Task: estimate the rev-vdW-DF2 result for the reaction IrCp(CO)2* → IrCp(CO)* + CO* on Ir(111) precovered with 5.0 O per nm² (slab area 1.61 × 10⁻¹⁴ cm² per cell).
Answer: d_TS(Ir-C), breaking bond 3.49 Å, modulus of the imaginary harmonic frequency of the transition structure on a rigid slab 192 cm^-1, net charge on the adsorbate at the saddle point (Bader partitioning) -0.14 e and ZPE correction to the forward barrier -0.02 eV